Calculated properties

At the PBEsol level, RbVTe3 (C2221) shows a formation energy of -0.53 eV per atom. According to HSE06, Al4P2AsSb (Pmm2, #25) has a calculated band gap of 1.14 eV. According to LDA, Hf2MnFeRu4 (I4/mmm, #139) has a formation energy of -0.20 eV per atom. According to Stillinger-Weber (force field), CdZn4Se2Te3 (R3m, #160) has a bulk modulus of 62 GPa. According to r²SCAN, Sc2NbZn (P4/mmm, #123) has a lowest optical phonon at the zone centre (negative if imaginary) of 125.8 cm⁻¹. According to PBEsol, La2B2O4SeS (Cm, #8) has a mean electron effective mass of 3.21 electron masses. At the SevenNet-0 (machine-learned potential) level, In5AlSb6 (R3, #146) shows a bulk modulus of 38 GPa. At the PET-OMat-S (machine-learned potential) level, SrZnSn (P6_3/mmc, #194) (remark: without LO-TO splitting) shows a highest zone-center phonon frequency of 178 cm⁻¹. At the PBEsol level, NaAgCl2 (P-4m2) shows an elastic constant C33 of 20.37 GPa, an elastic constant C44 of 3.92 GPa, a Poisson's ratio (Hill average) of 0.439 and an elastic Debye temperature of 106.7 K. At the r²SCAN level, Al3Ti3In2 (Amm2) (on the lattice of Mg3Ti3In2) shows a density of states within about 0.2 eV of the Fermi level of 0.796 states/eV per atom, a spin polarisation near the Fermi level of -3.93 % and a largest spin moment on one atom of 0.641 μB. According to HSE06, Ti2NiAu (P4mm) has a volume of 15.0 Å³ per atom. At the LDA level, Ti5SnIn2O2 (I4/mmm, #139) (remark: doubtful: it includes the strain energy of another functional's geometry) shows an energy of mixing from Ti3InO and Sn3InO in the Pm-3m structure of -5.125 meV/atom. According to HSE12+SOC, SrCa5Se6 (C2/m, #12) (remark: doubtful) has a mean electron effective mass of 0.37 electron masses. At the CHGNet 0.3.0 (machine-learned potential) level, antiperovskite Ca3SnO shows a lowest optical phonon at the zone centre (negative if imaginary) of -184.7 cm⁻¹. At the GW (G₀W₀@PBEsol) level, TlCdRhCl6 (P312, #149) shows a calculated band gap of 3.22 eV. According to PBEsol, HfPdGeSi (Pmn2_1, #31) has an elastic Debye temperature of 252.6 K. At the rev-vdW-DF2 level, NbS2F2 (P-1, #2) (at 2 GPa) shows a volume of 15.9 Å³ per atom. At the SCAN level, NiCu (Pm-3m, #221) shows a formation energy of 0.13 eV per atom. At the PET-OMAD-S (machine-learned potential) level, Na2BaP2 (I4/mmm, #139) shows a formation energy of -0.63 eV per atom. According to AM05, MgHgZn2Se4 (P-4m2, #115) has a mean electron effective mass of 0.08 electron masses. According to HSE06, cubic Laves phase TaCr2 (remark: without LO-TO splitting) has a highest zone-center phonon frequency of 417 cm⁻¹. At the rVV10 level, PdGeS4 (P2/m, #10) (on the lattice of PdGeSe4) (remark: doubtful: the gap is so narrow that the bands may be crossed or inverted) shows a calculated band gap of 0.05 eV. According to r2SCAN+D3(BJ), BaYF5 (P4/mmm) (-2.25% biaxial strain in the (001) plane) has an energy relative to the unstrained cell of 9.659 meV/atom and a mean in-plane stress, positive in tension of -5.120 GPa. At the MACE-MPA-0+D3(BJ) (machine-learned potential) level, Cu2SnS3 (Cc) (-1% uniaxial strain along [001]) shows a lowest optical phonon at the zone centre (negative if imaginary) of 53.84 cm⁻¹.